Calculated properties

Task: estimate the r2SCAN result for the neutral S vacancy (VS) (next to 1 Ga, 1 Mg and 2 Y) in GaYMgS4 (space group No. 74) (simulation box of 28 atoms).
Answer: avg. 1NN radial relaxation around the defect (+ outward, − inward) -0.033 angstrom and maximum change in position of a host atom 0.583 angstrom

Task: estimate the r²SCAN+D3(BJ) result for a neutral Cu-on-S antisite in LaCu2Bi2S2O4 (space group I4/mmm) (33-atom cell).
Answer: avg. 1NN radial relaxation around the defect (+ outward, − inward) 0.093 angstrom and maximum change in position of a host atom 0.106 angstrom

Task: estimate the r2SCAN result for a neutral Sb-on-Ge antisite (site 2 of 2) in La8Ge5Sb (space group I-4) (28-atom cell).
Answer: avg. 1NN radial relaxation around the defect (+ outward, − inward) 0.075 angstrom and maximum change in position of a host atom 0.127 angstrom

Task: estimate the r²SCAN+D3(BJ) result for neutral antisite vanadium on the I sublattice in VNbI6 (space group No. 162) (simulation box of 24 atoms) (remark: doubtful).
Answer: avg. 1NN radial relaxation around the defect (+ outward, − inward) -0.267 angstrom and maximum change in position of a host atom 0.797 angstrom

Q: What does PBEsol give for neutral antisite Mn on the Ge sublattice (MnGe) (site 2 of 8) in MnY4Ge8 (space group No. 25) (simulation box of 26 atoms) (remark: doubtful)?
A: The avg. 1NN radial relaxation around the defect (+ outward, − inward) is -0.284 angstrom and the maximum change in position of a host atom is 0.363 angstrom.

Task: estimate the r2SCAN result for a neutral P-on-Sb antisite in Al6P2As3Sb (space group P3m1) (48-atom cell).
Answer: avg. 1NN radial relaxation around the defect (+ outward, − inward) -0.186 angstrom and maximum change in position of a host atom 0.219 angstrom

Q: What does PBEsol give for a neutral Gd vacancy (site 2 of 2) in Gd2V2O7 (space group P-1) (44-atom cell) (remark: not the ground state)?
A: The avg. 1NN radial relaxation around the defect (+ outward, − inward) is 0.214 angstrom and the maximum change in position of a host atom is 0.621 angstrom.

Task: estimate the r2SCAN result for the neutral P vacancy (VP) (site 2 of 4) in Al3Ga3N2P4 (space group No. 6) (simulation box of 24 atoms).
Answer: avg. 1NN radial relaxation around the defect (+ outward, − inward) -0.191 angstrom and maximum change in position of a host atom 0.514 angstrom

Q: What does rVV10 give for the neutral Hf vacancy (Vac_Hf) (site 3 of 4) in VHf4S9Te (space group No. 156) (simulation box of 45 atoms)?
A: The avg. 1NN radial relaxation around the defect (+ outward, − inward) is -0.252 angstrom and the maximum change in position of a host atom is 0.896 angstrom.

Task: estimate the r2SCAN result for the neutral Al vacancy (VAl) (4-fold site) in AlInMgO4 (space group No. 8) (simulation box of 28 atoms).
Answer: avg. 1NN radial relaxation around the defect (+ outward, − inward) 0.318 angstrom and maximum change in position of a host atom 0.400 angstrom

Q: What does r2SCAN give for neutral antisite Ir on the Zr sublattice (IrZr) in Ir3MoZr4 (space group No. 139) (simulation box of 32 atoms)?
A: The avg. 1NN radial relaxation around the defect (+ outward, − inward) is 0.037 angstrom and the maximum change in position of a host atom is 0.282 angstrom.

Q: What does r2SCAN give for the neutral Ba vacancy (VBa) (site 1 of 2) in Ta2Ba3NaO9 (space group No. 164) (simulation box of 30 atoms)?
A: The avg. 1NN radial relaxation around the defect (+ outward, − inward) is 0.103 angstrom and the maximum change in position of a host atom is 0.707 angstrom.